| crystal | space group | case | functional | result |
|---|---|---|---|---|
| CoNiGeSi3 | #160 | - | vdW-DF2 | density of states within about 0.2 eV of the Fermi level 0.282 states/eV per atom |
| RbLiHgTe | #216 | - | PBEsol | lowest optical phonon at the zone centre (negative if imaginary) 45.19 cm⁻¹; mean electronic relative permittivity 8.765; long-wavelength refractive index (mean over directions) 2.961; birefringence (extraordinary less ordinary index) 0.000 |
| matlockite-type BaFCl | - | [001]–[110] shear strain: +2.4% | HSE12s | calculated smallest direct gap 6.928 eV; energy relative to the unstrained cell 0.859 meV/atom; shear stress 0.492 GPa |
| CaRu3B2 | #191 | - | MS-PBEl | volume 13.2 Å³/atom |
| Nb4InC2Te | P-6m2 | - | r2SCAN | volume 16.0 Å³/atom |
| BaCa3Se4 | P4/mmm | at 2 GPa | HSE06 | calculated smallest direct gap 2.772 eV |
| Mg2S3O | #4 | - | DD-PBE0 | calculated band gap 3.12 eV |
| Hf2ZrMoC4 | #47 | with the lattice vectors of Ti2ZrMoC4 | HISS | density of states within about 0.2 eV of the Fermi level 0.249 states/eV per atom |
| Ga2BNP2 | Cm | - | r2SCAN | electron effective mass 0.34 m_e |
| Na3ZnF6 | R3 | - | HSE06 | lowest optical phonon at the zone centre (negative if imaginary) -279.8 cm⁻¹ |
| Ge3S2Se2Te2 | #156 | with the lattice vectors of Hf3S2Se2Te2 | r²SCAN+rVV10 | density of states within about 0.2 eV of the Fermi level 0.380 states/eV per atom |
| TaNb2Sb3 | #44 | pressurized to 3 GPa | r2SCAN | lattice constant a 3.703 Å; lattice constant b 3.705 Å; lattice constant c 36.34 Å; density 9.752 g/cm³; mean distance to the nearest neighbour 2.775 Å; shortest distance from Sb to its first shell of neighbours 2.769 Å |
| Au2Pd2In | C2/m | - | PBEsol | bulk modulus 165 GPa |
| ZnIn2SiO6 | #146 | - | PBEsol | calculated smallest direct gap 2.029 eV |
| HfSn2 | #139 | - | BEEF-vdW | resistivity times mean free path, ρλ (in the basal plane) 9.444 10⁻¹⁶ Ω m²; resistivity times mean free path, ρλ (along c) 9.920 10⁻¹⁶ Ω m² |
| germanium monoxide | #29 | - | DD-PBE0 | calculated band gap 3.06 eV |